Computed values

Q: What does r2SCAN meta-GGA give for a (10-12) slab of Gd3Ni7B2 [P63/mmc, #194]?
A: The surface energy is 1.77 J/m2.

Task: estimate the r2SCAN meta-GGA result for the (010) surface of Sc3Ni3Al [Cmcm] (no spin).
Answer: surface energy 1.57 J/m2

Q: What does r2SCAN meta-GGA give for a (110) slab of CoAlF5 [Immm, #71]?
A: The surface energy is 0.62 J/m2.

Task: estimate the r2SCAN meta-GGA result for the (121) surface of Sr2NiNbO6 [I4/m].
Answer: surface energy 1.08 J/m2

Q: What does r2SCAN+rVV10 give for a (102) slab of AgCuZnGeTe4 [I-4, #82]?
A: The surface energy is 0.45 J/m2.

Task: estimate the r2SCAN meta-GGA result for a (10-11) slab of Ti2NH [P3m1, #156].
Answer: surface energy 1.80 J/m2

Q: What does r2SCAN meta-GGA give for a (210) slab of Pd4InSi [Pnma, #62]?
A: The surface energy is 1.34 J/m2.

Q: What does r2SCAN meta-GGA give for the (10-11) surface of CaMg2N2 [P-3m1]?
A: The surface energy is 1.04 J/m2.